Formula, Space group, Theory, Remark, Result
HfSiAs, I4/mmm, r²SCAN, -, calculated density 8.79 g/cm3; decomposition energy (negative if stable) 81 meV per atom; cohesive energy per atom 5.32 eV/atom; N(EF) 0.26 per eV per atom
AcSBr(100) slab, Pnma, r2SCAN+rVV10, -, ionisation energy 6.18 eV
"Al2O3: α-Al2O3 with 1 Hf added, and 1 Al and 2 O removed, in charge state +1, structure dbd3cf", -, r²SCAN, -, energy relative to the starting structure -0.32 eV
"SnO, doped with 10^17.9 cm⁻³ Na, grown at 295 °C with anion share 1 and 10^−2.5 bar of hydrogen, annealed at 275 °C", -, r2SCAN, "hydrogen from H2 or its compound with the anion, whichever gives it the lower chemical potential", base-10 logarithm of the hole concentration per cm³ 19.35; dopant chemical potential relative to saturation -0.156 eV
Hf2N2S(01-12) slab, P-3m1, r2SCAN+rVV10, -, surface energy per unit area 1.47 J/m^2
ZnCr2O7, C2, r2SCAN+U, -, calculated density 3.43 g/cm3; decomposition energy (negative if stable) 24 meV per atom
Ca2PtIn, Fm-3m, PBE, -, atomic volume 24.5 Å³ per atom
"Si: silicon with 1 B, 1 O and 1 H added, and 2 Si removed, structure 8b0e64", -, r²SCAN, -, energy relative to the starting structure -0.63 eV